Simulation summary

[r²SCAN] single N atom inserted into amorphous Mo2C, in one simulation cell, at the highest saddle point of the most favorable long-range diffusion path, 1.87, 1.98 and 2.05 Å from neighboring Mo atoms (remark: a learned potential made the glass): imaginary wavenumber of N with the host held fixed, lowest of its three modes = 84 1/cm, frequency of the second-lowest of the three nitrogen vibrational modes with the host held fixed = 549 1/cm, ω_max of the three N vibrational modes in the frozen-host approximation = 760 1/cm
[DD-PBE0] a-Ga-Zn-O (Ga:Zn = 2:1) containing an O_i defect, at a site where it rests at charge 0 as a peroxide ion, with O bonded to Ga at 1.95 Å, Zn at 2.03 Å, Ga at 2.03 Å, and O bonded to Ga at 1.99 Å, Zn at 2.22 Å, Fermi level at the conduction band minimum, against ½O2 (remark: a learned potential made the glass; not checked against measurements, and a related check on crystals missed; one site in one model): defect formation energy E^f[X^q] for q = 0 = 1.47 eV
[r2SCAN+rVV10] α-Al2O3(0001) bearing 15.3 bridging OH per nm² (hydroxylated), reaction O-Zr(NEtMe)3* + H2O → O-Zr(NEtMe)2(OH)* + HNEtMe (co-reactant's ligand exchange; following O-H* + Zr(NEtMe)4 → O-Zr(NEtMe)3* + HNEtMe; the grafted Zr is bonded to one O and two OH of the surface), 1.37 nm² surface cell (remark: the saddle covers only part of the step; charges from the smooth valence density): q_Bader(reacting Zr) at the TS = 2.52 e, q_Bader(reacting N) at the TS = -1.28 e, q_Bader(reacting O) at the TS = -1.29 e, q_Bader(reacting H) at the TS = 0.55 e
[PBEsol on HSE06 geometries] monoclinic HfO2, Y_Hf-F_O associate, charge -1, spin 1/2, on the O site with 3 Hf at a mean 2.08 Å, about C1 symmetry, nucleus: Hf with 7 O at 2.05 to 2.24 Å, 3.37 Å from the atom with the most spin (remark: hardly checked against measurements for such a metal; the orbital term is left out, and may be large; the isotropic part lacks core polarization): isotropic component of the ¹⁷⁷Hf hyperfine tensor = 16.5 MHz, ¹⁷⁷Hf anisotropic hyperfine parameter b (A∥ = a + 2b) = -1.17 MHz
[DD-PBE0 on HSE06 geometries] bixbyite In2O3 (Ia-3), N_O-Mo_In associate, charge +1, spin 1/2, on the In site with 6 O at a mean 2.19 Å, about C1 symmetry, nucleus: In with 5 O at 2.16 to 2.19 Å and 1 N at 2.40 Å, 3.31 Å from the atom with the most spin: quadrupolar coupling constant CQ of ¹¹⁵In = 180 MHz, Voronoi spin population of the atom = 0.001 electrons
[LAK on r2SCAN geometries] a-GaZnO (Ga:Zn = 5:1), O atom (bonded to 2 Ga and 1 Zn; 2.93 Å from the defect) (the lower in coupling of 2 such) at an O vacancy with one H 2.4 Å away (charge -1; as H on metal; the missing O was bonded to 3 Ga; the metals nearest to the vacant site are Ga at 1.5 Å, Ga at 1.7 Å, Ga at 2.1 Å, Ga at 3.1 Å and Zn at 3.4 Å) (remark: such values missed their lab check; a learned potential made the glass; metals trap two of the electrons): nuclear quadrupole coupling constant C_Q of ¹⁷O = 4.28 MHz
[r2SCAN on r2SCAN+rVV10 geometries] (010) β-Ga2O3 hydroxylated to 5.8 bridging and 5.8 terminal OH/nm², Ga atom (in C2H6GaO; bonded to O and C, and to 2 O of the surface) of the adsorbed product of the step O-GaEt2* + H2O → O-GaEt(OH)* + C2H6 (earlier: GaEt3 binds at O-H and loses Et as C2H6), 0.73 nm⁻² coverage (remark: the product may have lower forms): ground-state q_Bader(Ga) = 1.68 e, Bader charge on core-ionised Ga, counting the hole's positive charge = 2.02 e, Bader electrons gained by the adsorbate upon core-hole creation (overestimates the charge transfer) = 0.33
[HSE06 on r2SCAN+rVV10 geometries] HfS2 (P-3m1) with 5.56% of the S sites occupied by Br (1.7×10²¹ cm⁻³), layered crystal in bulk form, neutral dopant superlattice, r2SCAN+rVV10 cell parameters of the undoped host, SOC excluded (remark: this method missed its lab check): electron effective mass from the plasma frequency (undoped host, rigid bands, same n) = 0.681 m_0, unscreened plasma energy of the undoped host in the rigid-band approximation at the same electron concentration = 1.83 eV